First-principles data

Within r2SCAN, Zn(OH)2·H2O(010) in No. 9 is found to have a surface energy σ of 0.36 J/m2.
Within r2SCAN+rVV10, TlGeTe2(010) in No. 14 is found to have a surface energy σ of 0.31 J/m2.